Computed values

Q: What does r²SCAN give for Bi substituting for Ga in wurtzite GaAs in P63mc (1 in 18)?
A: The substitution energy E$_{sub}$ is 2.40 eV.

Task: estimate the HSE06 result for a neutral Au vacancy in HfAuZn4 in P6/mmm (36-atom cell).
Answer: density of states N(E) averaged over approximately E$_{F}$ ± 0.4 eV 0.306 states/eV per atom

Task: estimate the r²SCAN result for PtNiCo$_{8}$Pd$_{2}$Cu$_{4}$ in I4/mmm.
Answer: density of states N(E) averaged over approximately E$_{F}$ ± 0.4 eV 0.829 states/eV per atom, spin polarization P close to the Fermi level -68.88 %, maximum local spin moment 2.044 μ_B and ΔE$_{mix}$ vs. P4/mmm Cu$_{2}$PdCo$_{4}$Ni and P4/mmm Cu$_{2}$PdCo$_{4}$Pt 2.567 meV atom⁻¹

Q: What does MGGAC give for a 2D form of LaH$_{2}$I in R$\bar{3}$m (layer number N = 1)?
A: The E$_{vac}$ − E$_{VBM}$ is 6.75 eV.

Task: estimate the r²SCAN result for zirconium at the niobium position (3-fold site) in GaNb$_{3}$C$_{2}$ in P6$_{3}$/mmc (1 of 24 replaced).
Answer: density of states N(E) averaged over approximately E$_{F}$ ± 0.4 eV 0.306 states/eV per atom

Q: What does r²SCAN give for the (100) surface of ReGa3 in P42/mnm (16.2 Å film) (remark: doubtful: it includes the strain energy of another functional's geometry)?
A: The γ$_{surf}$ is 1.81 J m⁻².

Q: What does HSE06 give for the (110) surface of NbW2Mo4 in Fmmm (6.4 Å film)?
A: The WF is 4.08 eV.

Q: What does HSE06 give for a neutral Al-on-In antisite in InAl3As4 in P3m1 (32-atom cell, from the pure elements) (remark: doubtful: it includes the strain energy of another functional's geometry)?
A: The defect formation enthalpy ΔH$_{f}$ is -0.72 eV.

Task: estimate the PBEsol result for Bi$_{4}$Pb$_{8}$I$_{3}$Br in R$\bar{3}$m.
Answer: density of states N(E) averaged over approximately E$_{F}$ ± 0.4 eV 0.090 states/eV per atom and ΔE$_{mix}$ vs. R$\bar{3}$m Pb$_{2}$BiI and R$\bar{3}$m Pb$_{2}$BiBr 3.278 meV atom⁻¹

Task: estimate the WC result for Ni$_{8}$PtFeMn$_{2}$ in Cm.
Answer: magnetization M 1.24 Bohr magnetons per atom

Q: What does r²SCAN give for a neutral vanadium-on-niobium antisite defect (site 2 of 2) in VWNb$_{2}$S$_{8}$ in Pmm2 (supercell of 24 atoms)?
A: The spin polarization P close to the Fermi level is -32.98 % and the maximum local spin moment is 1.336 μ_B.

Q: What does rev-vdW-DF2 give for a (101)-oriented surface of PdRu$_{2}$Hf$_{3}$ in P4/mmm (12.1 Å thick layer)?
A: The density of states N(E) averaged over approximately E$_{F}$ ± 0.2 eV is 0.686 states/eV per atom.

Q: What does HSE06 give for a (110)-oriented surface of Al$_{5}$Cu$_{2}$Ni$_{2}$Co in P4mm (4.1 Å thick layer)?
A: The calculated band gap E$_{g}$ is 0.00 eV.

Q: What does PBEsol give for GaIn$_{4}$AlP$_{4}$As$_{2}$ in Cm?
A: The average electron effective mass is 0.05 m₀.

Task: estimate the r²SCAN result for a (101)-oriented surface of CoRh in I4$_{1}$/amd (13.0 Å thick layer).
Answer: calculated band gap E$_{g}$ 0.00 eV

Task: estimate the PBEsol result for the (100) surface of V4NiGa in Cmmm (9.8 Å film).
Answer: γ$_{surf}$ 2.54 J m⁻²